Computed values

## Sc3ZnAl (Cmcm)
DFT-r2SCAN results
net magnetization: 0.15 T
spin polarization at the Fermi level: -9 %

## Tl2AgPu3O12 (C2/m)
DFT-HSE06 results
theoretical E_gap: 1.80 eV

## Y6BiSe3S2 (C2/m)
DFT-r2SCAN results
Drude plasma frequency: 3.24 eV
rms Fermi velocity ⟨v_F²⟩^(1/2): 4.82 ×10⁵ m/s
ρ_0λ product: 24.8 ×10⁻¹⁶ Ω m²
lowest Drude plasma frequency: 2.70 eV
max. plasma freq.: 4.06 eV
resistivity–mean free path product along the best axis: 17.3 ×10⁻¹⁶ Ω m²

## NbCrIr6 (P-6m2)
DFT-r2SCAN results
Nb 4d orbital occupancy per atom: 4.2
DOS-weighted average of E − E_F over occupied Nb 4d states: -3.67 eV
Cr 3d orbital occupancy per atom: 5.0
DOS-weighted average of E − E_F over occupied Cr 3d states: -2.51 eV
Ir 5d orbital occupancy per atom: 7.8
DOS-weighted average of E − E_F over occupied Ir 5d states: -3.77 eV

## Rb2La2PuO6 (C2/m)
DFT-r2SCAN results
size of the spin moment per plutonium atom with spin-orbit interaction included: 3.37 μ_B
net μ_spin (SOC): 3.86 μB per formula unit

## FePt3Sb8 (P2/m)
DFT-r2SCAN results
average Bader volume per Fe atom: 13.8 Å³
average Bader volume per Pt atom: 22.9 Å³
average Bader volume per Sb atom: 24.4 Å³

## Hf4Ni3Rh (Pmm2)
DFT-r2SCAN results
Hf 5d orbital occupancy per atom: 3.0
DOS-weighted average of E − E_F over occupied Hf 5d states: -2.52 eV
Ni 3d orbital occupancy per atom: 8.8
DOS-weighted average of E − E_F over occupied Ni 3d states: -2.37 eV
Rh 4d orbital occupancy per atom: 8.3
DOS-weighted average of E − E_F over occupied Rh 4d states: -3.31 eV

## C15H12Au2Cl6N4 (P-1)
r²SCAN+rVV10 results
formation energy relative to the convex hull: 289 meV atom⁻¹
crystal binding energy relative to isolated atoms: 4.66 eV/atom
mass per unit volume: 2.80 g cm⁻³
DFT+SOC formation energy: -0.093 eV/atom